[r²SCAN+rVV10] hydroxyl-terminated bixbyite In2O3(111) with 3.4 bridging OH groups per square nanometer, surface In atom (bonded to 5 O; 1.5 Å below the adsorbate-free surface's top heavy atom) beside the adsorbed product of the step O-H* + GaEt3 → O-GaEt2* + C2H6, coverage = 0.56/nm2 (remark: the product may have lower forms): shortest In–O bond = 2.09 Å, max. In-O bond distance = 2.28 Å